Simulation summary

interstitial H in a non-crystalline In-Ga-Sn mixed oxide (In:Ga:Sn = 1:1:1 by moles of metal); HSE06 (relaxed in HSE06) (remark: a learned potential made the glass; not checked against measurements; the RPA puts such levels lower in energy); σ[ε(+1/-1)] over sites (q = -1: hydride only) 0.18 eV